First-principles data

Crystal	Space group	Functional	Frequency of the lowest Γ-point optical mode (negative values denote imaginary frequencies) [1/cm]
hexagonal AlCo3Sc2	P6_3/mmc, hexagonal	MACE-MPA-0 (machine-learned potential)	57.21